Calculated properties

PBEsol gives the (010) surface of TaRu3Co2Al4 in Amm2 (4.2 Å film) an E_surf of 2.6 J/m^2.
MACE-MPA-0 (machine-learned potential) gives orthorhombic NbW₂Mo(010) in Immm (6.7-Å-thick slab) an E_surf of 2.9 J/m^2.
rev-vdW-DF2 gives the (110) surface of HfZrAg in I4mm (4.5 Å film) (remark: doubtful: it includes the strain energy of another functional's geometry) an E_surf of 1.9 J/m^2.
r2SCAN+rVV10 predicts that monoclinic Ca₂AlGeAs(010) in P2₁/m (4.2-Å-thick slab) has an E_surf of 1.0 J/m^2.
HSE06 predicts that the (001) surface of LaRhBN in P4/nmm (7.5 Å film) (remark: doubtful: it includes the strain energy of another functional's geometry) has an E_surf of 1.0 J/m^2.
mBEEF predicts that orthorhombic Y₃Si(010) in Pnma (13.6-Å-thick slab) (remark: doubtful: it includes the strain energy of another functional's geometry) has an E_surf of 1.1 J/m^2.
LDA gives the (100) surface of Zr8Cu in I4/mmm (18.9 Å film) (remark: doubtful: it includes the strain energy of another functional's geometry) an E_surf of 2.0 J/m^2.
LDA predicts that the (100) surface of tetragonal hafnium germanate (HfGeO₄) in P4̄2₁m (9.2-Å-thick slab) (remark: doubtful: it includes the strain energy of another functional's geometry) has an E_surf of 1.5 J/m^2.